First-principles data

With HSE06, we obtain for interstitial H near the interface of SiO2 on relaxed Si0.25Ge0.75(001) (1.8 Å into the Si0.25Ge0.75 from interface 2, bonded to 1 Ge + 1 Si at charge +1, bonded to 1 Si at charge -1, Fermi level at the VBM of Si0.25Ge0.75, against H2 molecules) (remark: one site in one model; not checked against measurements) a formation energy (q = +1) of 0.81 eV, a formation energy (q = 0) of 1.04 eV and a formation energy (q = -1) of 1.13 eV.

With binary-encounter-Bethe (BEB) theory on Hartree-Fock orbitals with an ωB97M-V threshold, we obtain for gaseous Co(CO)2(NO)(NMe3) (name: dicarbonyl(nitrosyl)(trimethylamine)cobalt) (remark: not checked against measurements; its ionization threshold is unsure; spin-contaminated) an electron-impact TICS at 8 eV of 0.223 Å², an electron-impact TICS at 10 eV of 0.747 Å², an electron-impact TICS at 12 eV of 1.22 Å², an electron-impact TICS at 15 eV of 2.14 Å², an electron-impact TICS at 20 eV of 5.11 Å² and an electron-impact TICS at 30 eV of 11.3 Å².

Calculations on one impact of a neutral 35 eV Ar atom on unpassivated a-Al<sub>2</sub>O<sub>3</sub> (normal incidence, aimed 0.1 Å from the highest Al atom, along a line passing 0.10 Å from Al 0.5 Å below the top and 1.69 Å from O at the top, slab at 0 K, depths measured down from the host's highest atom, negative above it) with r²SCAN molecular dynamics (remark: one trajectory, not a mean; a learned potential made the glass) yield an E<sub>k</sub>(slab) after 71.3 fs of 13.62 eV, an E<sub>k</sub>(slab) after 95.1 fs of 14.85 eV, an E<sub>k</sub>(slab) after 120.7 fs of 11.68 eV, an E<sub>k</sub>(slab) after 162 fs of 13.85 eV and an E<sub>k</sub>(slab) after 203.5 fs of 13.17 eV.

Calculations on a Zn atom (bonded to 4 O at 1.92 to 2.03 Å) (the 2nd highest in coupling of 3 such) in amorphous indium-zinc oxide (1:1 In:Zn) (non-defective cell, melt-quench realization 7) with LAK on r²SCAN geometries (remark: such values missed their lab check; a learned potential made the glass) yield a C_Q(⁶⁷Zn) of -16.4 MHz.

Calculations on Pca2₁ ZrO<sub>2</sub> with Sr on 3.12% and Nb on 6.25% of the cation sites (unstressed, disorder represented by a single Zr<sub>29</sub>Nb<sub>2</sub>SrO<sub>64</sub> quasirandom cell) with r2SCAN (remark: not checked against measurements) yield an a lattice parameter of 5.296 Å, a b-axis lattice constant of 5.078 Å and a cell parameter c of 5.107 Å.

With HSE06 on r²SCAN geometries, we obtain for an O atom (bonded to 2 In and 2 Ga; 3.59 Å from the defect) at interstitial H (charge +1; as a hydroxyl; nearest metals Ga at 2.5 Å, In at 2.7 Å, Zn at 2.8 Å, Ga at 3.1 Å and In at 3.1 Å) in a-In–Ga–Zn–O with cation ratio In:Ga:Zn = 3:2:1 (remark: such values missed their lab check; a learned potential made the glass; includes a lasting rearrangement of the glass) a ¹⁷O QCC (C_Q) of 3.56 MHz.

Calculations on the O PKA in IGZO (layered Ga/Zn-ordered structure (b < a < c), PKA bonded to 2 Ga and 2 Zn, 182-atom supercell at 0 K, recoil along [0.39 -1 -0.17], 62° from aiming at a bonded neighbour, passing 0.5 Å from the O atom 4.2 Å ahead, one trajectory after a 14.3 eV recoil) with PBEsol on r²SCAN geometries (remark: not checked against measurements) yield an E<sub>stored</sub> (relaxed defect configuration) of 5.50 eV.

With HSE06 ΔSCF on r²SCAN geometries, we obtain for Mg on Ti's site next to a vacancy of O in rutile TiO2 (space group P42/mnm) (charge 0, atom: O with 2 Ti at 1.85 to 1.87 Å and 1 Mg at 1.94 Å, 1.9 Å from the defect) (remark: such values missed their lab check) a ΔE<sub>B</sub>(O 1s) relative to the perfect crystal of -0.17 eV.

With rev-vdW-DF2, we obtain for an ordered monolayer of the amine C8H19N (R-NH2 → RNH2*, R = octyl) on clean tantalum (110) surface (remark: not checked against measurements; a small difference, which magnifies errors) a ΔE<sub>rxn</sub> per additional molecule for a coverage change from 3.72 to 4.35 nm⁻² (exothermic if negative) of -1.2 eV and a ΔE<sub>rxn</sub> per additional molecule for a coverage change from 4.35 to 5.21 nm⁻² (exothermic if negative) of -1.1 eV.

With harmonic transition-state theory on RPBE//rev-vdW-DF2, we obtain for the reaction Ru(dmpd)2* → Ru(CH3C(CH)CHC(CH2)CH3)(dmpd)* + H* on Ru(0001) precovered with 5.0 H per nm² (1.59 nm² cell, dmpd: 2,4-dimethylpentadienyl) (remark: the search may have missed a lower arrangement of the layer; may be too fast, as any rise to the separated fragments isn't counted; the reactant is unbound in this method, so this means little) a log₁₀ of the forward rate constant k<sub>f</sub> (s⁻¹) at 200 °C of 10.5, a log₁₀ of the forward rate constant k<sub>f</sub> (s⁻¹) at 300 °C of 11.0 and a log₁₀ of the forward rate constant k<sub>f</sub> (s⁻¹) at 400 °C of 11.3.

Calculations on a stack of two MoSSe monolayers with opposing dipoles (S-Mo-Se/Se-Mo-S) in the AbA BcB arrangement (at 4 GPa vertical pressure, sites listed from the bottom up, capitals for anions) with rev-vdW-DF2 (remark: not checked against measurements) yield a VB edge position relative to E<sub>vac</sub> on the upper side of -5.906 eV and an E<sub>C</sub> − E<sub>vac</sub>,top of -4.832 eV.

Calculations on CHOH* → CH* + OH* on the Al/Cu-terminated η2-CuAl(001) surface, indexed with b < c < a with rev-vdW-DF2 (remark: not checked against measurements) yield a reaction energy with each species adsorbed separately of -1.46 eV.

Calculations on one F atom on free-standing monolayer h-BN with a Stone-Wales defect (the relaxed defect's two sides differ, and one is called the upper, where it lands from below) with rev-vdW-DF2 on r²SCAN+rVV10 geometries (remark: the atom heals the defect) yield a total m<sub>spin</sub> of 1 μB.

With HSE06, we obtain for interstitial H near the interface of amorphous Al2O3 on amorphous Si3N4 (2.4 Å into the amorphous Si3N4 from interface 2, bonded to 1 N at charge +1, bonded to 1 Si at charge -1) (remark: one site in one model; not converged with the cell's size; its depth differs with its charge; this method missed its lab check; includes rebonding) a mass-weighted structural difference between the equilibrium geometries in charge states +1 and -1 of 9.4 amu^½ Å.

Calculations on a-Al<sub>2</sub>O<sub>3</sub>/a-SiO<sub>2</sub> interface with a nearby oxygen vacancy (5.2 Å into the amorphous Al2O3 from interface 1, total charge 0, reaction: among the atoms of the O vacancy + H2, a step that breaks Al-O, Al-H, Al-H, Al-O, Al-H and Al-O and forms Al-O, Al-O, Al-O and Al-H) with HSE06 (remark: one path at one site in one model; not checked against measurements) yield an energy of the reaction-path starting point relative to the neutral site and H<sub>2</sub> at infinite separation of -1.27 eV.

Calculations on an As vacancy near the heterointerface of In<sub>0.5</sub>Ga<sub>0.5</sub>As grown pseudomorphically on InP(001) (depth in In<sub>0.5</sub>Ga<sub>0.5</sub>As = 0.8 Å relative to interface 1, first-shell neighbours 1×Ga, 3×In) with HSE06 (remark: one site in one model) yield a total spin magnetisation in charge state +1 of 0.00 μB and a nearest In–In spacing across the vacancy for q = +1 of 3.45 Å.